Calculated properties

An isolated sheet of Hf$_{2}$Zr$_{2}$P$_{4}$ICl$_{3}$ was studied in WC (remark: doubtful), where its ionization energy equals 5.61 eV. Within MACE-MPA-0 (machine-learned potential), LaBi2Pb (space group P4/mmm) (remark: doubtful: the cell and its end members may not have kept one structure) is found to have an energy of mixing from LaPb3 and LaBi3 in the Pm-3m structure of -11.73 meV/atom. Within r²SCAN, B2 CoFe(110) (space group Pm$\bar{3}$m, #221) (6.0 Å film) is found to have a calculated band gap of 0.00 eV. Experiment gives bulk CoFe (phase not stated) a band gap of 0 eV (metallic, no gap). Within PBEsol0, an isolated sheet of trigonal GeSSe (space group P3m1, #156) (3 layers) (remark: doubtful: the step to a band edge, which was taken from another method's bands, may not hold here) is found to have a calculated band gap of 0.90 eV. Within SCAN, L12 Pd$_{3}$Sn(111) (6.9 Å film) is found to have a work function of 4.79 eV. Sn$_{Hf}$ (site 2 of 2) in rhombohedral Hf$_{2}$Zr$_{2}$TiN$_{5}$ (space group R3m, #160) (1 in 8) was studied in r²SCAN, where its density of states within about 0.4 eV of the Fermi level equals 0.331 states/eV per atom. Within GGA-PBE, orthorhombic PdAg$_{2}$(001) (space group Immm, #71) (13.0 Å film) is found to have a mean distance to the nearest neighbour of 2.831 Å, a distance between the film's outermost nuclei of 11.40 Å and a shortest distance between two atoms of 2.814 Å. Within PBE+D2, Cl$_{S}$ (next to 3 Ti) in trigonal TiVS$_{2}$Se$_{2}$ (space group P3m1, #156) (25% Cl) is found to have a density of states within about 0.4 eV of the Fermi level of 0.415 states/eV per atom, a spin polarisation near the Fermi level of -5.10 %, a net spin moment of the cell of 2.562 μB and a largest spin moment on one atom of 0.793 μB. monoclinic Pd$_{2}$Au$_{3}$(100) (space group C2/m, #12) (8.1 Å film) was studied in GGA-PBEsol (remark: doubtful), where its density of states within about 0.2 eV of the Fermi level equals 0.579 states/eV per atom. Within GGA-PBEsol, tetragonal Al$_{2}$SbAs (space group P$\bar{4}$m2, #115) is found to have a calculated band gap of 0.60 eV. orthorhombic HfMoAs$_{2}$(010) (space group Imm2, #44) (5.3 Å film) was studied in GGA-PBEsol, where its mean distance to the nearest neighbour equals 2.540 Å, its distance between the film's outermost nuclei equals 3.722 Å and its shortest distance between two atoms equals 2.474 Å. tetragonal YFeNiSi$_{2}$(100) (space group I$\bar{4}$m2, #119) (5.8 Å film) was studied in GGA-PBEsol (remark: doubtful), where its surface energy equals 2.31 J/m².